First-principles data

1. Al(CH3CH(CH2)CH3)2(acac) on Al/Ir-terminated IrAl(110), acac: acetylacetonate: rev-vdW-DF2 C–H bond distance in the adsorbate 1.17 angstrom, maximum Al-O bond length within the adsorbate 1.88 angstrom, maximum C-O bond length within the adsorbate 1.47 angstrom
2. NH2 on S's site in free-standing monolayer 2H-MoS2: rev-vdW-DF2 stable defect charge q (EF = midgap) 0.00 e
3. clean (0001) surface of ruthenium, reaction [I]* + HfCl4 → Cl* + [I]HfCl3 at a full inhibitor layer of iodoethane (bound by EtI → C2H4* + I* + ½ H2; 2.5 per nm²), surface cell area 1.57 nm², p = 10 Pa: transition-state theory on rev-vdW-DF2//r2SCAN+rVV10 (remark: not checked against measurements; no saddle was found; the products lie above the transition state; with estimated vibrations) log10 of the net rate per site in s⁻¹ at 150 °C, ignoring competing reactions -11.1, log10 of the net rate per site in s⁻¹ at 250 °C, ignoring competing reactions -8.1, log10 of the net rate per site in s⁻¹ at 350 °C, ignoring competing reactions -6.0
4. body-centered cubic tantalum, substitutional Mg impurity: PBEsol (remark: this method missed its lab check) formation energy relative to the unstrained crystal at -1.5% hydrostatic volume strain 26 meV, formation energy relative to the unstrained crystal at +1.5% hydrostatic volume strain -34 meV, formation energy relative to the unstrained crystal at -2% biaxial strain in the (110) plane 10 meV, formation energy relative to the unstrained crystal at +2% biaxial strain in the (110) plane -59 meV, formation energy change ΔE_form (uniaxial stress ∥ [100], -1% strain) 2 meV, formation energy change ΔE_form (uniaxial stress ∥ [100], +1% strain) -8 meV
5. TiO2:Sc,H (rutile, 2 Sc_Ti + 2 H_i in 8 f.u.), energetically most favorable arrangement found, no external stress, P1 space group, axes of the rutile parent cell with a ≤ b, single-domain fixed-cell response at 0 K: LDA (remark: the same calculation in r2SCAN+rVV10 missed its lab check; undoped rutile TiO2 comes out much too soft) differential permittivity along c averaged over fields from −1 to +1 MV/cm 46.4, field-induced polarisation along c at 1 MV/cm, stiffer sense 3.99 μC/cm2, Wst at 1 MV/cm (along c, stiffer sense) 1.98 J/cm³, field-induced polarisation along c at 1 MV/cm, softer sense 4.05 μC/cm2, electrostatic energy density stored under a field of 1 MV/cm applied in the softer sense of the c axis 2.03 J/cm³
6. Sc in place of Al paired with O in place of N at the 180° domain wall on (21-30) in wurtzite AlN, an IDB* with a kink every 2½ cells, whose step moves those kinks, charge +1, defect at (0.333, 0.667, 0) and (0.667, 0.333, 0) of the non-polar parent's cell, one defect per 82 Å² of wall: HSE06 on r2SCAN+rVV10 geometries (remark: not checked against measurements; uncorrected for its images' field, which can attract the wall) barrier to the wall stepping through the defect in the more favourable direction 0.370 eV, barrier to the wall stepping through the defect in the less favorable direction 0.372 eV, largest overall uphill energy for the domain wall to get past the defect, easier of the two directions 1.293 eV, highest overall energy barrier for domain-wall motion past the defect in the harder direction 1.295 eV
7. aqueous cleavage of the Si-O bond of Si(CH(CH3)2)(OH)2-OSiH3 (a cluster model of a low-k film or a silane's monolayer) by water (helped by H3PO4), 3 added explicit waters, c(etchant) = 1 mol/L, along the associative path: PBE0-D3(BJ)/SMD//B3LYP-D4 (remark: this method missed its lab check; the change with temperature is unreliable) log₁₀(k_TST/s⁻¹) per bond (80 °C, [etchant] = 1 M) -3.5, log₁₀(k_TST/s⁻¹) per bond (160 °C, [etchant] = 1 M) -2.7
8. clean Si(001)-(2×1) whose top two atomic layers are Ge, reaction GeH4(g) → GeH3* + H* (dissociative adsorption) at the two atoms of one dimer (bare Ge and bare Ge), cell cross-section 2.36 nm² parallel to the surface: rev-vdW-DF2//r2SCAN+rVV10 (remark: not checked against measurements) adsorption energy prior to reaction, negative for binding -0.30 eV, reaction energy ΔE, separated reactants → product -1.31 eV
9. HCOOH + F → HCOO + HF reaction with all species adsorbed on Rh(111): harmonic transition-state theory on rev-vdW-DF2 (remark: this method missed its lab check on barriers; a lower minimum than the products' lies just after the saddle) log10 of the reverse rate constant in s⁻¹ at 300 °C, per site at unit coverages 8.2
10. Al-terminated C2/m CuAl(001) under a thin melt-quenched Al2O3 layer, layer of 51 atoms per nm², mean of 2 samples, cut with its top layer 0.22 Å above the next (Al) layer, termination variant 1, 146 Å² surface cell, cell with β = 125°: r2SCAN + Boltzmann transport (remark: this method missed its lab check on pure metals; a learned potential made the layer; the bare face reconstructs in this cell) diffuse scattering fraction 1 - p (0 for specular scattering) 0.779, one surface's contribution to (ρ − ρ0)d in a thick film, averaged over all current directions 18.26 μΩ cm nm, (ρ − ρ_bulk)·d per surface of a thick film, current parallel to [010] 14.37 μΩ cm nm, (ρ − ρ_bulk)·d per surface of a thick film, current parallel to [100] 22.14 μΩ cm nm
11. zinc blende gallium arsenide in F-43m, antisite As on the Ga sublattice, charge +1, spin 1/2, about Td symmetry, nucleus: Ga with 4 As at 2.45 to 2.46 Å, 6.13 Å from the atom with the most spin, mean of 12 alike: r2SCAN on HSE06 geometries (remark: the isotropic part lacks core polarization; in a test radical the isotropic part was over 25% off the all-electron value) isotropic hf interaction constant a of ⁶⁹Ga 21.5 MHz, b(⁶⁹Ga) (axial hf term, A∥ = a + 2b) 1.12 MHz
12. β-Si3N4(0001) with surface densities of 6.0 nm⁻² for NH2 and 6.0 nm⁻² for NH, band of the antisymmetric C-H stretch of CH3 bonded to C (4 modes per cell) at the reacting site after the step N-H* + Hf(MeCp)2Me(OMe) → N-Hf(MeCp)2(OMe)* + CH4, cell covering 1.5 square nanometres: rev-vdW-DF2 (remark: such values missed their lab check in r2SCAN+rVV10; the product may have lower forms) intensity-weighted mean harmonic frequency 3002 cm-1
13. [Ge(C6H6O7)(OH)2(H2O)2] = [Ge(C6H5O7)(OH)2(H2O)]⁻ + H2O + H⁺ in water, ligand, in any protonation state: citrate: r2SCAN-D4/SMD//B3LYP-D4 with 12 explicit outer waters (remark: the same calculation in ωB97M-V/SMD missed its lab check; the method's mean absolute error on like measurements is 2.6 log units) dissociation constant (pKa, 25 °C) -1.5
14. theta-tantalum nitride in P-6m2, H dopant on a N site: RPBE (remark: a doubtful electronic state; not checked against measurements) defect relaxation volume 1.5 Å3, formation energy sensitivity to equibiaxial tensile strain in the (001) plane, ∂E_form/∂ε -69 meV/%, minimum ∂E_form/∂ε over orientations, uniaxial tension along [100] with lateral relaxation -58 meV/%, strain sensitivity of the defect formation energy under [100] uniaxial tensile stress, signed maximum over orientations 43 meV/%
15. clean NiAl(110), O atom (bonded to H and C, and to Al of the surface) of intact adsorbed iPrOH, at a coverage of 1.08/nm²: r2SCAN ΔSCF on r2SCAN+rVV10 geometries (remark: not checked against measurements) core-level O 1s binding-energy shift (relative to O bonded to H and C in gaseous iPrOH, after adding the adsorbate-free surface's work function) -0.04 eV, initial-state part of the O 1s shift (relative to O bonded to H and C in gaseous iPrOH, after adding the adsorbate-free surface's work function) 2.85 eV, final-state (screening) part of the O 1s shift (relative to O bonded to H and C in gaseous iPrOH, after adding the adsorbate-free surface's work function) -2.89 eV
16. bare Mo(110), reaction MoCl5 → MoCl4* + Cl* at a full inhibitor layer of butanoic acid (bound by nPrCOOH → C4H7O* + O* + ½ H2; 3.9 per nm²), less one molecule per cell,, 1.54 nm² cell, gas at 10 Pa: transition-state theory on r2SCAN+rVV10 (remark: not checked against measurements; other bonds change too; with estimated vibrations) log10 of the net rate per site in s⁻¹ at 250 °C, ignoring competing reactions 4.1, log10 of the net rate per site in s⁻¹ at 400 °C, ignoring competing reactions 4.1, log10 of the net rate per site in s⁻¹ at 550 °C, ignoring competing reactions 4.0
17. reaction Pt(CH3)2(cod)(g) + 1/2 Si2H6(g) → PtSi(s) + 5 C2H2(g) + 11/2 H2(g), cod: 1,5-cyclooctadiene: r2SCAN+rVV10//rev-vdW-DF2 (remark: this method missed its lab check, putting depositions too far uphill) electronic contribution to the reaction energy 11.90 eV, ΔrG at 200 °C, pi = 1 bar for every gas 4.38 eV, ΔrG at 300 °C, pi = 1 bar for every gas 3.08 eV, ΔrG at 400 °C, pi = 1 bar for every gas 1.77 eV
18. a-HfO2 slab with 6.7 surface OH per nm², reaction MoCl5 → MoCl4* + Cl* at a full inhibitor layer of 3-hexyne (bound by hexyne + H* → C6H11*; 2.5 per nm²), cell footprint 1.19 nm²: rev-vdW-DF2//r2SCAN+rVV10 (remark: not checked against measurements; an unconfirmed saddle; includes a rearrangement of the surface; one patch of a glass that a learned potential made; the adsorbed precursor is ionized, so this holds only at about one per cell) transition-state energy relative to the adsorbed state 0.97 eV
19. Al occupying W sites at the coincidence-lattice interface of tetragonal WSi2(110) against Ti-terminated TiN(111), 1 solute per 0.71 nm², 4:9 surface unit cell match, twist angle 0.2°, TiN strain 1.2% and 0.4%: PBEsol (remark: not checked against measurements; an idealized interface, with no sites tried inside the TiN) segregation energy at the most stable site, relative to a substitutional site in bulk WSi2 (negative = favorable segregation) -2.32 eV
20. amorphous InGaZnO4 of low density (5.24 g/cm³), O atom (bonded to 2 Ga and 1 Zn at 1.87 to 1.96 Å), defect-free, quenched sample 8: LAK on r2SCAN geometries (remark: such values missed their lab check; a learned potential made the glass) nuclear quadrupole coupling constant C_Q of ¹⁷O 4.27 MHz
21. clean (001) surface of C54-type TiSi2, reaction pyridine → C5H4N* + H* (by C-H scission), cell footprint 1.57 nm²: r2SCAN+rVV10 (remark: other bonds change too; the slab has a lower form) Bader net atomic charge of the reacting C at the saddle point -0.21 e, Bader net atomic charge of the reacting H at the saddle point -0.17 e
22. amorphous SiBCN with 8% H (modelled as Si28B24N54C8H10), reaction Si-C + HF → Si-F + H-C of one molecule with one Si-C bond, at one 1.82 Å bond picked for a low transition state, with the attacked Si bonded to 3 N and 1 C, and the leaving C to 1 B and 2 Si at angles of 106° and 133° to the bond: rev-vdW-DF2 on r2SCAN+rVV10 geometries (remark: the same calculation in r2SCAN+rVV10 missed its lab check on reaction energies; the glass is a bond-switching model; other bonds change too; this glass's gap and easiest reactions may be those of defects; the attacked bond doesn't fully break; counted from a lower form of the glass) reaction energy relative to the gas-phase molecule and the pristine glass (negative = exothermic) -1.40 eV
23. gaseous Ti(NMe2)3(OSiH3): PBE0-D3(BJ) dipole moment μ 1.88 D, E_HOMO -6.18 eV, calculated E_gap (HOMO-LUMO) 5.66 eV, zero-point vibrational energy (ZPVE) 719.3 kJ mol⁻¹, S° at T = 298 K 607 J/(mol K), harmonic wavenumber of the strongest infrared band 969 cm-1
24. regular network Si-O bond near the interface of a-SiO2 with an a-ZrO2 overlayer, 1.4 Å into the amorphous SiO2 from interface 1, total charge 0, reaction: Si-O + H2 → Si-H + H-O: r2SCAN + transition-state theory with a kT/h prefactor (remark: one path at one site in one model; not checked against measurements) common logarithm of the forward rate coefficient in s⁻¹, with zero-point correction, at 125 °C -38.7, common logarithm of the forward rate coefficient in s⁻¹, with zero-point correction, at 400 °C -17.4
25. the first intermediate in the aqueous cleavage of the Ge-Si bond of Ge(SiH3)(OH)2-SiH3 (a cluster model of SiGe) by HF with H3O⁺, 3 further explicit waters, etchant at 1 mol/L, its parts already together, associative path; at this point: adduct: B3LYP-D4/C-PCM r(Ge–Si_leaving) 2.403 angstrom, Ge-F bond length (entering group) 1.859 angstrom, bond angle between the newly attached and departing groups 99 °
26. CH3CH* dissociation to CH2CH* + H* at the (111) surface of platinum: harmonic transition-state theory on optB88-vdW//rev-vdW-DF2 (remark: the same calculation in rev-vdW-DF2 missed its lab check on barriers) base-10 logarithm of the forward reaction rate constant in s⁻¹ at 200 °C 6.6, base-10 logarithm of the forward reaction rate constant in s⁻¹ at 300 °C 7.7, base-10 logarithm of the forward reaction rate constant in s⁻¹ at 400 °C 8.5, log10 of the reverse rate constant in s⁻¹ at 300 °C, per site at unit coverages 6.0
27. gas-phase cleavage of the parent ion CHF2CF2CH2F⁺ into the fragment ion CHF2CF2CHF⁺ and atomic H, parent molecule: 1,1,2,2,3-pentafluoropropane: ωB97M-V//ωB97X-D3(BJ) (remark: not checked against measurements) dissociation energy (T = 0 K) 2.16 eV
28. dissociative electron attachment to gas-phase RuO3F2 yielding RuO2F2⁻ + O: CCSD(T)//ωB97X-D3(BJ) (remark: not checked against measurements; a large triples correction) thermodynamic threshold (T = 0 K) -1.38 eV
29. 4H-SiC in P63mc, F on C's site next to interstitial N, 4H polytype, charge +1, spin 1/2, on the hexagonal site of C, about Cs symmetry: r2SCAN on HSE06 geometries (remark: a lower, rearranged state exists) sum of C atomic spin populations 0.22 electrons, sum of F atomic spin populations 0.09 electrons, sum of N atomic spin populations 0.67 electrons, sum of Si atomic spin populations 0.03 electrons
30. gaseous MoO(NMe2)2⁻, doublet, anion of: bis(dimethylamido)oxomolybdenum: ωB97M-V//ωB97X-D3(BJ) electronic energy of the quartet relative to the doublet 0.30 eV
31. gas-phase reaction LaI3 → LaI2 + I: PBE0-D3(BJ) (remark: not checked against measurements) bond dissociation enthalpy, ΔH_298 372.8 kJ mol⁻¹, ΔS of reaction at T = 298 K and p = 1 bar 130 J/(mol K)
32. the gas-phase reaction AsH2I → AsH2 + I: a collision-limit estimate on CCSD(T)//PBE0-D3(BJ) (remark: not checked against measurements) upper bound on log10(k∞/s⁻¹) at 200 °C -5.7, upper bound on log10(k∞/s⁻¹) at 300 °C -2.0, upper bound on log10(k∞/s⁻¹) at 400 °C 0.6